Calculations on Na2Mg2P3O9N in P213 with DFT-r2SCAN yield a rms displacement along one axis at 298 K (Na) of 0.137 Å, a rms displacement along one axis at 298 K (Mg) of 0.082 Å, a rms displacement along one axis at 298 K (P) of 0.070 Å, a rms displacement along one axis at 298 K (O) of 0.095 Å and a rms displacement along one axis at 298 K (N) of 0.074 Å. Calculations on electrons in Ba3Ir2H12 in P-3m1 with HSE06+SOC yield a Seebeck coefficient at 300 K (doping 1e+18 per cm³) of -614 μV/K, a Seebeck coefficient at 300 K (doping 1e+19 per cm³) of -418 μV/K, a Seebeck coefficient at 300 K (doping 1e+20 per cm³) of -239 μV/K and a Seebeck coefficient at 300 K (doping 1e+21 per cm³) of -89 μV/K. Calculations on AsCaO6Ta in P-31c, no. 163 with DFT-r2SCAN yield a mean phonon frequency (Ca) of 198 cm-1, a mean phonon frequency (Ta) of 167 cm-1, a mean phonon frequency (As) of 305 cm-1 and a mean phonon frequency (O) of 478 cm-1. Calculations on AsSe2 in C2/m, no. 12 with r2SCAN+rVV10 (remark: has imaginary modes; without LO-TO splitting) yield a highest zone-center phonon frequency of 279 cm⁻¹. With HSE06+SOC, we obtain for p-type carriers in Ca3O8Ta2 in C2/c, no. 15 a highest power factor over relaxation time (300 K) of 14 ×10¹⁰ W/(m K² s), a highest power factor over relaxation time (600 K) of 16 ×10¹⁰ W/(m K² s) and a highest power factor over relaxation time (900 K) of 15 ×10¹⁰ W/(m K² s). Calculations on AgCr4MgSe8 in F-43m, no. 216 with DFT-r2SCAN yield a formation energy of -0.84 eV per atom. Calculations on Li2TiF6 in P42/mnm (at 300 K) with DFT-r2SCAN yield a lattice thermal conductivity of 2.8 W/(m K), an isotopically pure lattice thermal conductivity of 2.8 W/(m K), a lattice thermal conductivity in 100 nm grains of 2.5 W/(m K), a lattice thermal diffusivity of 0.87 mm²/s, an isochoric heat capacity of 3.19 MJ/(m³ K) and a heat capacity weighted anharmonic linewidth percent of frequency of 6.5. With r2SCAN+SOC, we obtain for electrons as charge carriers in KVO2(SeO4)·3H2O in P2_1, no. 4 a highest power factor over relaxation time (300 K) of 16 ×10¹⁰ W/(m K² s), a highest power factor over relaxation time (600 K) of 23 ×10¹⁰ W/(m K² s) and a highest power factor over relaxation time (900 K) of 24 ×10¹⁰ W/(m K² s).